hexagonal GaN, iron–phosphorus complex (Fe$_\text{Ga}$–P$_\text{N}$), charge 0, C3v symmetry, local vibrational mode: the 2nd highest of 2, mainly a stretch of Fe-P, in a phonon gap by r²SCAN -> proportion of the vibrational mode's kinetic energy localised on the phosphorus of the defect 0.72, fraction of the mode's kinetic energy on a Fe atom 2.22 Å from the defect's P atom 0.15, squared amplitude of the normalized mass-weighted eigenvector on a Ga atom 2.21 Å from the defect P, largest of 3 such values 0.03, kinetic energy fraction of the mode localized on the 2nd largest contributor of the 3 Ga neighbors at 2.21 Å from the defect P 0.03, fraction of the mode's kinetic energy on a Ga atom 2.21 Å from the defect's P atom (3rd largest fraction among 3 such atoms) 0.02, inclination to the c axis of the motion of the phosphorus atom in the defect 2 deg